## O vacancy with added NH near the a-Al₂O₃/a-In₃GaZn₂O₈ interface, 0.4 Å into the a-In₃GaZn₂O₈ from interface 1
hybrid DFT (HSE06) results
remark: one site in one model
spin-only total magnetic moment of the supercell, charge state +1: 1 Bohr magnetons
largest Hirshfeld atomic magnetic moment, on N, in charge state +1: 0.73 Bohr magnetons

## near-interfacial Zn-on-In defect (H added) in Al₂O₃ (amorphous) on In₂O₃(001) (bixbyite), 3.9 Å from interface 1, on the bixbyite In₂O₃ side
hybrid DFT (HSE06) results
remark: one site in one model
spin-only total magnetic moment of the supercell, charge state 0: 0.00 Bohr magnetons

## V_O with 2 added F near the a-HfO₂/a-SiO₂ interface, 1.2 Å into the a-HfO₂ from interface 1
hybrid DFT (HSE06) results
remark: one site in one model
spin-only total magnetic moment of the supercell, charge state 0: 0.00 Bohr magnetons

## a-Al₂O₃/a-InGa₃Zn₂O₈ interface with a nearby oxygen vacancy, site with 2 Al and 1 Ga neighbors in amorphous Al₂O₃, 1.2 Å away from interface 1
hybrid DFT (HSE06) results
remark: one site in one model
spin-only total magnetic moment of the supercell, charge state +2: 0.00 Bohr magnetons
d_min(Al-Ga) across the vacancy, q = +2: 3.08 angstrom